{"formula": "cadmium-doped InP (F-43m) with a dopant concentration of 6.1×10²⁰ atoms/cm³ (3.12% of the indium replaced)", "case": "without spin-orbit coupling, r2SCAN+rVV10 cell size and shape kept as before doping, periodically spaced neutral dopants", "xc": "LAK on r2SCAN geometries", "remark": "not checked against measurements", "number of free holes per dopant": 1}
{"formula": "boron-doped SiGe (F-43m) with a dopant concentration of 8.7×10²⁰ atoms/cm³ (3.7% of the germanium replaced)", "case": "long-range-ordered alloy, regularly spaced neutral dopants, constrained to the pristine r2SCAN cell, no SO coupling", "xc": "r2SCAN", "remark": "not checked against measurements", "number of free holes per dopant": 1}